{"compound": "CF on trimethylsilylated α-cristobalite SiO₂(101) (2.4 OSiMe3 and 2.4 OH per nm²)", "system": "not dissociated, surface concentration 0.61E14 cm-2", "method": "r2SCAN+rVV10", "remark": "distant slab atoms move, so it may depend on the cell's size; one of several forms of this termination; at best metastable, as a reacted form is lower in r2SCAN+rVV10", "shortest nonbonded C···H distance between adsorbate C and surface H [Å]": 2.08, "largest Δr(C–F) upon adsorption [Å]": -0.003}